Simulation summary

compound & case & theory & zero-point energy term ΔZPE in the reaction barrier from the adsorbed state [eV] & ZPE correction to the transition-state energy relative to the separated reactants [eV] & ZPE correction to the reactant adsorption energy [eV] & vibrational zero-point correction to the product energy with respect to the infinitely separated reactants [eV] \\
\hline
Ge(100)-2×1 with the dangling bond of every dimer atom saturated by one H & etch step (*Ge)2(*GeH)Ge(OCH3) + HF(g) → (*Ge)2GeF(OCH3) + *GeH2 (HF breaking the Ge-Ge dimer bond), periodic slab with a lateral area of 1.28 nm² & r2SCAN+rVV10 & -0.09 & -0.01 & 0.08 & 0.01 \\